Computed values

| crystal | symmetry | case | method | remark | result |
|---|---|---|---|---|---|
| aqueous [Co(C3H4N2)2(H2O)4]²⁺ | - | octahedral, quartet, ligand bound by 2 ring N, protonated at ring N ×2; ligand, in any protonation state: imidazole | B3LYP-D4/C-PCM with 12 explicit outer waters | - | Co–N(ligand ring) bond length (mean) 2.084 angstrom; mean bond length ⟨Co–O_w⟩ 2.193 angstrom; n_HB donated to outer-shell waters 9; number of hydrogen bonds accepted from outer-sphere water molecules 3 |
| reduced-density amorphous InGaZnO4 (ρ = 5.24 g cm⁻³) | - | In atom (bonded to 5 O and 1 H; to 5 O without the defect; 1.94 Å from the defect) at an O vacancy holding one H (charge +1; as H on metal; the missing O was bonded to 2 In and 1 Zn; nearest metals In at 2.0 Å, In at 2.1 Å, Zn at 2.2 Å, Zn at 3.1 Å and Ga at 3.2 Å) | LAK on r2SCAN geometries | such values missed their lab check, which had only other elements; a learned potential made the glass | indium-115 quadrupolar coupling C_Q -148 MHz |
| reaction GeCl2(NH2)(g) → GeCl(NH2)(g) + Cl(g) | - | - | CCSD(T)//ωB97X-D3(BJ) | not checked against measurements | bond strength (BDE, 0 K) 1.86 eV |
| a free-standing (101) film of 8 cation layers cut from polar orthorhombic (Pca21) HfO2 | - | polar axis c, at +1.5% biaxial strain, with 1 × (OH⁻ added on the positive face and H⁺ added on the negative face) per 37 Å² cell | r2SCAN+rVV10 | not checked against measurements | cation interlayer relaxation Δd_7,8 vs. bulk (counted from the P+ surface) -12.0 % |
| hydroxylated wurtzite ZnO(10-10), with 3.0 terminal OH, 3.0 bridging OH and 3.0 H2O per nm² | - | band of the bend of OH bonded to three Zn (mixed with the wag of OH2 bonded to Zn; the lower in wavenumber of 2 such; 4 modes per cell), 1.3 nm² cell | rev-vdW-DF2 | not checked against measurements | IR intensity per cell with the field normal to the surface 14 km/mol |
| gaseous Al(nPr)Cl2 | - | name: dichloro(propyl)aluminium | ωB97M-V//ωB97X-D3(BJ) | not checked against measurements | adiabatic electron affinity 0.73 eV; vertical photodetachment energy of the anion 1.82 eV |
| single interstitial Rh atom in a-Al2O3 | - | charge q = 0, average of all cells | DFT-r2SCAN | a learned potential made the glass | QTAIM charge of Rh at the transition state of migration -0.20 e; transition-state total magnetic moment for migration 1 μ_B; nearest-neighbour distance of Rh at the migration saddle point 2.11 angstrom; host strain energy at the saddle point of the hop 2.43 eV |
| gas-phase ligand exchange Pt(MeCp)(CH3)3 + SiH3N(CH3)2 → Pt(N(CH3)2)(MeCp)(CH3)2 + SiH3CH3 | - | - | PW6B95-D3(BJ)//ωB97X-D3(BJ) | not checked against measurements | enthalpy of activation at 298 K (singlet pathway, from separated reactants) 175.5 kJ/mol |
| rock salt MgO | - | vacancy–H defect pair (V_Mg–H_i), charge 0, spin 1/2, about C4v symmetry, nucleus: O with 5 Mg at 2.02 to 2.06 Å, 3.05 Å from the atom with the most spin, mean of 4 alike | DFT-HSE06 | HSE06, which gave the structure, may spread the hole too far | ¹⁷O principal hyperfine coupling constant (smallest in magnitude) 2.15 MHz; oxygen-17 hyperfine interaction tensor eigenvalue with the middle absolute value 2.16 MHz; oxygen-17 hyperfine interaction tensor eigenvalue farthest from zero -12.2 MHz; core correction A_1c to the ¹⁷O Fermi-contact hyperfine coupling 3.86 MHz |
| the reaction SiH2Cl* → SiHCl* + H* on Cu(111) | - | - | rev-vdW-DF2 | this method missed its lab check | activation barrier relative to the adsorbed reactant 0.30 eV |
| clean Ge(001)-2×1 | - | reaction SiH3CH3(g) → SiH2CH3* + H* (dissociative adsorption; SiH2CH3 goes to the Sn atom and H to the Ge atom) at neighbouring atoms of two dimers in one row (bare Ge and bare Sn), 2.56 nm² cell | r2SCAN+rVV10 | this method missed its lab check on barriers | barrier height referenced to the adsorbed state 0.78 eV; transition-state energy relative to the separated reactants 0.28 eV; energy barrier of the reverse step 1.34 eV; overall reaction barrier, maximum energy rise from any state to a subsequent state 0.78 eV |
| alpha-GeSe | Pnma | interstitial O | DFT-HSE06 | a lower state may be missing; this method missed its lab check | charge-state transition level (-2/0) referenced to the VBM 1.05 eV; charge-state transition level (-2/0) under the CBM 0.31 eV |